{"formula": "hydroxylated α-cristobalite SiO2(101) (single silanols, 4.9 OH/nm²)", "case": "Zn atom (in CH3O3Zn; bonded to 2 O, and to 2 O of the surface) of the adsorbed product of the step O-ZnMe* + O3 → O-Zn(OOOMe)* (earlier: ZnMe2 binds at O-H and loses Me as CH4), adsorbed at an areal density of 0.61/nm²", "xc": "PBEsol ΔSCF on r²SCAN+rVV10 geometries", "remark": "not checked against measurements; the product may have lower forms", "core-level Zn 2p3/2 binding-energy shift (relative to Zn bonded to 2 C in gaseous ZnMe2) [eV]": -0.56}
{"formula": "gas-phase dissociative ionization e⁻ + AlMe(NMe2) → AlMe + NMe2⁺ (rearranged) + 2 e⁻", "xc": "ωB97M-V//ωB97X-D3(BJ)", "remark": "not checked against measurements", "thermochemical threshold energy at 0 K [eV]": 7.97}
{"formula": "gaseous PCl2(NEt2)", "case": "name: dichloro(diethylamino)phosphine", "xc": "binary-encounter-Bethe (BEB) theory on Hartree-Fock orbitals with an ωB97M-V threshold", "remark": "not checked against measurements", "total electron-impact ionization cross section at 10 eV [Å²]": 0.128}
{"formula": "ferroelectric orthorhombic hafnium(IV) oxide", "case": "(Zr_Hf–Y_Hf) defect complex, charge 0, spin 1/2, about C1 symmetry, nucleus: Y with 7 O at 2.15 to 2.43 Å, part of the defect, 4.67 Å from the atom with the most spin", "xc": "DFT-HSE06", "remark": "the electron may be partly the host's own; the isotropic part lacks core polarization", "isotropic ⁸⁹Y hyperfine coupling a [MHz]": -2.62, "axial ⁸⁹Y hyperfine coupling b (A∥ = a + 2b) [MHz]": -1.62}
{"formula": "lanthanum-doped tetragonal HfO2 (space group P42/nmc) with La on 6.25% of its cation sites and compensating vacancies on 1.56% of its O sites", "case": "in-plane lattice fixed to the polar phase's (111) plane at -3% biaxial strain, most stable orientation of this phase, one Hf30La2O63 special quasirandom structure", "xc": "DFT (LDA)", "remark": "the same calculation in r2SCAN+rVV10 missed its lab check; the tetragonal cell is distorted, and is tetragonal only on average", "energy relative to the polar Pca21 film [meV per formula unit]": -22.5}
{"formula": "Si2H6* splitting into 2 SiH3* on Si-terminated TaSi2(10-12) precovered with 6.5 I per nm²", "case": "in-plane cell area 1.53 nm²", "xc": "optB88-vdW//rev-vdW-DF2", "remark": "not checked against measurements; the surface itself rearranges; an adsorbed state may be short-lived; the layer rearranges into a higher form than its reference, and a lower one may exist; the search may have missed a lower arrangement of the layer", "reaction energy (each species adsorbed separately) [eV]": 1.73}
{"formula": "amorphous In-Zn oxide (In:Zn = 1:3)", "case": "O atom (bonded to 4 Zn; 2.67 Å from the defect) at interstitial H (charge -1; as a hydroxyl; nearest metals Zn at 2.4 Å, Zn at 2.7 Å, Zn at 2.7 Å, In at 2.8 Å and In at 2.9 Å)", "xc": "LAK on r²SCAN geometries", "remark": "such values missed their lab check; a learned potential made the glass; it may ionize in a larger cell; metals trap two of the electrons, and in HSE06 such forms are almost never as stable as charge +1; includes a lasting rearrangement of the glass", "quadrupole coupling C_Q of ¹⁷O [MHz]": -1.71}
{"formula": "single Si atom adsorbed on Ru(10-10)", "xc": "r²SCAN+rVV10", "remark": "not checked against measurements; the slab's magnetism may be an artefact", "adsorption energy from the free atom (negative if bound) [eV]": -6.451}
{"formula": "rocksalt lead monoselenide", "sg": "Fm-3m", "case": "Mo_Pb center, Δμi = 0 for all elements, relative to the elemental phases", "xc": "rev-vdW-DF2 with HSE06 band edges", "remark": "not checked against measurements", "formation energy with Fermi level in mid gap [eV]": 1.91, "most stable charge with Fermi level in mid gap [e]": 1}
{"formula": "an α-In2Se3-type monolayer of AlGaSSe2 (Se-Al-S-Ga-Se from the bottom)", "case": "the polar form is the one with its fourfold metal below, in a form with the polarity reversed, on its own relaxed lattice", "xc": "r²SCAN+rVV10", "remark": "not checked against measurements; the polar form has no barrier to reversal", "energy relative to the polar form [meV per 5-atom cell]": -309.14}
{"formula": "Cs/1T-TiS2 monolayer with one upper-face S monovacancy (one Cs atom, no substrate)", "case": "activated state for permeation through the membrane", "xc": "r²SCAN+rVV10", "remark": "the spin state depends on the k-mesh", "Hirshfeld moment of Cs [μB]": 0.01, "net spin moment [μB]": 2}
{"formula": "interface-adjacent H interstitial at the coherent In0.5Ga0.5P/GaAs(001) heterointerface", "case": "4.2 Å into the GaAs from interface 1, bonded to 1 As + 1 Ga at charge +1, bonded to 1 Ga at charge -1, Fermi level at the VBM of GaAs, against H2 molecules", "xc": "DFT-r2SCAN", "remark": "one site in one model; its depth differs with its charge; not checked against measurements", "formation energy (charge -1) [eV]": 2.18}
{"formula": "Zn2SiO4 in the amorphous state", "case": "reaction Si-O + H2 → Si-H + H-O of one molecule with one Si-O bond, at one 1.6 Å bond between the attacked Si (bonded to 4 O) and the leaving O (bonded to 1 Si and 1 Zn, bond angle 109°), selected for its low transition state", "xc": "PBE0-D3(BJ) on r²SCAN+rVV10 geometries", "remark": "a learned potential made the glass", "computed gap of the cell at Γ (before the molecule comes) [eV]": 4.84, "computed gap of the cell at Γ (with the molecule beside it, before it reacts) [eV]": 4.94}
{"formula": "fully passivated Si(100)-2×1 with one NH2 on each dimer atom along one side of the row and one H on each along the other", "case": "band of the twist of CH2 bonded to C and N (mixed with the wag of CH2 bonded to C and N; 3 modes per cell) at the reacting site after the step N-H* + Hf(NEtMe)4 → N-Hf(NEtMe)3* + HNEtMe, in-plane cell area of 1.2 nm²", "xc": "DFT-PBEsol", "remark": "the product may have lower forms", "harmonic wavenumber (intensity-weighted mean) [cm-1]": 1272}
{"formula": "SnS-type SnGeSeTe monolayer with Ge and Se on top and Sn and Te on the bottom", "case": "homogeneous switching at fixed cell", "xc": "r²SCAN+rVV10", "remark": "not checked against measurements; the gap closes away from the polar form, so it's sensitive to the k-mesh", "switching barrier [meV per 4-atom cell]": 340.57}
{"formula": "Si(OH)2F–OSiH3 + H2O (aqueous Si–O cleavage, SiO2 cluster model)", "case": "associative mechanism, in pure water, 2 extra water molecules treated explicitly", "xc": "LC-ωPBE-D3(BJ)/SMD//B3LYP-D4", "remark": "this method missed its lab check", "Gibbs energy of the product complex relative to the separated reactants (25 °C) [kJ/mol]": 27.8}